Computed values

Within PBEsol ΔSCF on r2SCAN+rVV10 geometries, a Cl atom (in Cl2Hf; bonded to Hf, and to Al of the surface; one of 2 alike) of the adsorbed product of the step HfCl3* → HfCl2* + Cl* (earlier: HfCl4 dissociates at its bond to Cl) on bare α-Al2O3(0001) (coverage 0.73 per nm²) (remark: not checked against measurements; the product may have lower forms) is found to have a core-level Cl 2p3/2 binding-energy shift (relative to Cl bonded to Hf in gaseous HfCl4) of -1.00 eV.
A Cl atom (in Cl2OV; bonded to V; one of 2 alike) of the adsorbed product of the step O-H* + VOCl3 → O-VOCl2* + HCl on SiO$_2$(101) (α-cristobalite, single SiOH: 4.9 nm⁻²) (adsorption density 0.61 nm⁻²) was studied in r2SCAN ΔSCF on r2SCAN+rVV10 geometries (remark: not checked against measurements; the product may have lower forms), where its core-level Cl 2p3/2 binding-energy shift (relative to Cl bonded to V in gaseous VOCl3) equals -0.69 eV, its initial-state part of the Cl 2p3/2 shift (relative to Cl bonded to V in gaseous VOCl3) equals -0.08 eV and its final-state (screening) part of the Cl 2p3/2 shift (relative to Cl bonded to V in gaseous VOCl3) equals -0.61 eV.
Within PBEsol ΔSCF on r2SCAN+rVV10 geometries, a Cl atom (bonded to Hf) of intact adsorbed HfCl4 on bare monoclinic HfO2(-111) (coverage 0.76 per nm²) (remark: not checked against measurements; partly dissociated, with a bond stretched by over 18%) is found to have a core-level Cl 2p3/2 binding-energy shift (relative to Cl bonded to Hf in gaseous HfCl4) of -2.30 eV.
A Cl atom (bonded to Mo, and to 2 Ru of the surface; one of 2 alike) of intact adsorbed MoCl5 on bare Ru(0001) (coverage 0.99 per nm²) was studied in r2SCAN ΔSCF on r2SCAN+rVV10 geometries (remark: not checked against measurements), where its core-level Cl 2p3/2 binding-energy shift (relative to Cl bonded to H in gaseous HCl, after adding the adsorbate-free surface's work function) equals -3.53 eV, its initial-state part of the Cl 2p3/2 shift (relative to Cl bonded to H in gaseous HCl, after adding the adsorbate-free surface's work function) equals 0.94 eV and its final-state (screening) part of the Cl 2p3/2 shift (relative to Cl bonded to H in gaseous HCl, after adding the adsorbate-free surface's work function) equals -4.47 eV.
Within RPBE ΔSCF on r2SCAN+rVV10 geometries, a Cl atom (bonded to Ir of the surface; accepting an H bond from O) of reacted SiHCl3 (split into Cl2Si (on Ir and O), H (on O) and Cl (on Ir)) on Ir(111)-(2×2) with 0.25 ML of O in fcc sites (adsorption density 0.98 nm⁻²) (remark: not checked against measurements; other products may be lower) is found to have a core-level Cl 2p3/2 binding-energy shift (relative to Cl bonded to Si in gaseous SiHCl3, after adding the adsorbate-free surface's work function) of -3.62 eV.
A Cl atom (in ClMoO2; bonded to Mo) of the adsorbed product of the step MoO2Cl2 → MoO2Cl* + Cl* on p(2×2) asymmetric-dimer reconstruction of clean Si(100) (adsorption density 0.85 nm⁻²) was studied in r2SCAN ΔSCF on r2SCAN+rVV10 geometries (remark: not checked against measurements; the product may have lower forms; less sure, as electrons probably drifted into a level that the hole pulls down), where its core-level Cl 2p3/2 binding-energy shift (relative to Cl bonded to Mo in gaseous MoO2Cl2) equals -2.62 eV and its final-state (screening) part of the Cl 2p3/2 shift (relative to Cl bonded to Mo in gaseous MoO2Cl2) equals -2.07 eV.
Within r2SCAN ΔSCF on r2SCAN+rVV10 geometries, a Cl atom (bonded to Zn, and to Zn of the surface) of intact adsorbed ZnCl2 on am-InGaZnO$_4$ with a surface OH concentration of 6.9 per nm² (adsorption density 0.86 nm⁻²) (remark: not checked against measurements; one small patch, and a learned potential made the glass; the surface is metastable, as it has a lower form; a bond of the surface opens) is found to have a core-level Cl 2p3/2 binding-energy shift (relative to Cl bonded to Zn in gaseous ZnCl2) of -2.13 eV, an initial-state part of the Cl 2p3/2 shift (relative to Cl bonded to Zn in gaseous ZnCl2) of -0.61 eV and a final-state (screening) part of the Cl 2p3/2 shift (relative to Cl bonded to Zn in gaseous ZnCl2) of -1.52 eV.
Within HSE06 ΔSCF on r2SCAN+rVV10 geometries, a Cl atom (in AlCl2H5HfN3; bonded to Al) of the adsorbed product of the step Hf-N-H* + AlCl3 → Hf-N-AlCl2* + HCl (earlier: HfCl4 binds at N-H and loses Cl as HCl, then NH3 replaces the grafted group's Cl with NH2, releasing HCl (three times)) on β-Si$_3$N$_4$ (0001) facet functionalized with NH$_2$ at 6.0/nm² and NH at 6.0/nm² (adsorption density 0.67 nm⁻²) (remark: not checked against measurements; the product may have lower forms) is found to have a core-level Cl 2p3/2 binding-energy shift (relative to Cl bonded to Al in gaseous AlCl3) of -3.89 eV.